{"formula": "WMoNiB2", "sg": "Imm2", "case": "(0 0 1) surface, NiB2 termination above Mo and, on the other side, W termination above Mo", "xc": "r²SCAN", "mean surface excess energy per unit area [J m-2]": 3.76, "mean direction-averaged surface stress (tensile positive) [N/m]": 3.5}
{"formula": "Y6Ge2Te3S", "sg": "C2/m", "case": "(001) surface, ending in S over Y and, on the other side, ending in Y over Te, Y and Ge", "xc": "r²SCAN+rVV10", "mean surface excess energy per unit area [J m-2]": 1.12, "mean direction-averaged surface stress (tensile positive) [N/m]": 0.2}
{"formula": "Cd4Te2SeS", "sg": "I-42m", "case": "(001) surface, ending in half a plane of Cd over SeS and, on the other side, ending in half a plane of Cd over 2 Te", "xc": "r²SCAN+rVV10", "mean surface excess energy per unit area [J m-2]": 0.52, "mean direction-averaged surface stress (tensile positive) [N/m]": 0.0}
{"formula": "Y4Pd3Ge", "sg": "Pmm2", "case": "(0 1 1) surface, Y termination above Pd, Pd, Y, Y and Ge and, on the other side, Y termination above Pd and Ge", "xc": "r²SCAN", "mean surface excess energy per unit area [J m-2]": 1.47, "mean direction-averaged surface stress (tensile positive) [N/m]": 0.9}
{"formula": "CaGa2Al2", "sg": "I4/mmm", "case": "(1 0 1) surface, Ca termination above Al and, on the other side, Al termination above Ga", "xc": "r²SCAN", "mean surface excess energy per unit area [J m-2]": 0.94, "mean direction-averaged surface stress (tensile positive) [N/m]": 0.8}
{"formula": "Cu2CdGeTeSe3", "sg": "Cm", "case": "(110) surface, ending in half a plane of Cd over Te and, on the other side, ending in half a plane of Cd over Se", "xc": "r²SCAN+rVV10", "mean surface excess energy per unit area [J m-2]": 0.59, "mean direction-averaged surface stress (tensile positive) [N/m]": 0.0}
{"formula": "La5NiGa2", "sg": "Pbam", "case": "(0 1 0) surface, La termination above LaNi and, on the other side, Ga termination above La", "xc": "r²SCAN", "mean surface excess energy per unit area [J m-2]": 0.94, "mean direction-averaged surface stress (tensile positive) [N/m]": 1.2}
{"formula": "γ′-tetranickel nitride", "case": "(1 0 0) surface, 2 Ni termination above Ni2N and, on the other side, Ni2N termination above 2 Ni", "xc": "r²SCAN", "mean surface excess energy per unit area [J m-2]": 1.70, "mean direction-averaged surface stress (tensile positive) [N/m]": 3.3}
{"formula": "YPd5Ga2", "sg": "I4/mmm", "case": "(101) surface, ending in Pd over Pd and Ga and, on the other side, ending in Pd over Ga, Pd and Y", "xc": "r²SCAN", "mean surface excess energy per unit area [J m-2]": 1.47, "mean direction-averaged surface stress (tensile positive) [N/m]": 1.7}
{"formula": "SrCu2Ge2", "sg": "I4/mmm", "case": "(0 0 1) surface, Ge termination above 2 Cu and, on the other side, Sr termination above Ge", "xc": "r²SCAN", "mean surface excess energy per unit area [J m-2]": 1.14, "mean direction-averaged surface stress (tensile positive) [N/m]": -0.1}
{"formula": "Pd4Ge", "sg": "Cmmm", "case": "(0 0 1) surface, Pd2Ge termination above 2 Pd and, on the other side, 2 Pd termination above Pd2Ge", "xc": "r²SCAN", "mean surface excess energy per unit area [J m-2]": 1.44, "mean direction-averaged surface stress (tensile positive) [N/m]": 1.8}
{"formula": "SrGa2 (strontium digallide)", "sg": "P6/mmm", "case": "(0001) surface, Sr termination above 2 Ga and, on the other side, 2 Ga termination above Sr", "xc": "r²SCAN", "mean surface excess energy per unit area [J m-2]": 1.08, "mean direction-averaged surface stress (tensile positive) [N/m]": -0.6}
{"formula": "Ca4Al2Si2O11", "sg": "C2", "case": "(3 1 -1) surface, half a layer of O termination above 2 O and, on the other side, half a layer of O termination above CaO2", "xc": "r²SCAN", "mean surface excess energy per unit area [J m-2]": 1.20, "mean direction-averaged surface stress (tensile positive) [N/m]": 2.0}
{"formula": "Dy2Pd2In", "sg": "P4/mbm", "case": "(1 1 0) surface, Dy termination above 2 In and, on the other side, Pd termination above Dy2Pd2", "xc": "r²SCAN", "mean surface excess energy per unit area [J m-2]": 1.33, "mean direction-averaged surface stress (tensile positive) [N/m]": 1.1}
{"formula": "WRu3", "sg": "Pm-3m", "case": "(1 0 0) surface, WRu termination above 2 Ru and, on the other side, 2 Ru termination above WRu", "xc": "r²SCAN", "mean surface excess energy per unit area [J m-2]": 3.31, "mean direction-averaged surface stress (tensile positive) [N/m]": 3.3}
{"formula": "Ag2CdSiSeS3", "sg": "Cm", "case": "(110) surface, ending in half a plane of Cd over Se and, on the other side, ending in half a plane of Cd over S", "xc": "r²SCAN", "mean surface excess energy per unit area [J m-2]": 0.42, "mean direction-averaged surface stress (tensile positive) [N/m]": 0.1}
{"formula": "HoB12 (holmium dodecaboride)", "sg": "Fm-3m", "case": "(1 0 0) surface, 4 B termination above 4 B and, on the other side, HoB4 termination above 4 B", "xc": "r²SCAN", "mean surface excess energy per unit area [J m-2]": 2.73, "mean direction-averaged surface stress (tensile positive) [N/m]": 2.1}
{"formula": "LuAgSn", "sg": "P-62m", "case": "(10-10) surface, Sn termination above Lu and, on the other side, Ag termination above LuAgSn", "xc": "r²SCAN", "mean surface excess energy per unit area [J m-2]": 1.27, "mean direction-averaged surface stress (tensile positive) [N/m]": 0.9}
{"formula": "Ba2(NO3)(OH)3", "sg": "P-62m", "case": "(10-11) surface, half a layer of OH termination above Ba", "xc": "r²SCAN", "mean surface excess energy per unit area [J m-2]": 0.46, "mean direction-averaged surface stress (tensile positive) [N/m]": 0.2}
{"formula": "Sc3IrZn3Ge2", "sg": "P-62m", "case": "(11-20) surface, Zn termination above 2 Sc and, on the other side, 2 Zn termination above IrGe2", "xc": "r²SCAN", "mean surface excess energy per unit area [J m-2]": 1.42, "mean direction-averaged surface stress (tensile positive) [N/m]": 0.7}
{"formula": "YPd2Al", "sg": "P6_3/mmc", "case": "(0001) surface, Y termination above Pd and, on the other side, Pd termination above Al", "xc": "r²SCAN", "mean surface excess energy per unit area [J m-2]": 1.38, "mean direction-averaged surface stress (tensile positive) [N/m]": 0.7}
{"formula": "Mn2CoSn3", "sg": "Cmmm", "case": "(0 1 0) surface, Sn termination above 2 Mn and, on the other side, CoSn termination above Sn", "xc": "r²SCAN", "mean surface excess energy per unit area [J m-2]": 1.00, "mean direction-averaged surface stress (tensile positive) [N/m]": 0.4}
{"formula": "MnCo3", "sg": "P-6m2", "case": "(10-10) surface, ending in MnCo over 2 Co and, on the other side, ending in 2 Co over MnCo", "xc": "r²SCAN", "mean surface excess energy per unit area [J m-2]": 1.78, "mean direction-averaged surface stress (tensile positive) [N/m]": -1.5}
{"formula": "ordered Ge0.3125Si0.6875", "sg": "Cm", "case": "(1 0 0) surface, GeSi3 termination above Ge2Si2, GeSi3 and GeSi3 and, on the other side, Ge2Si2 termination above GeSi3 and GeSi3", "xc": "r²SCAN", "mean surface excess energy per unit area [J m-2]": 1.39, "unoccupied surface-state depth (E_c − E_ss) [eV]": 0.55, "mean direction-averaged surface stress (tensile positive) [N/m]": 1.3}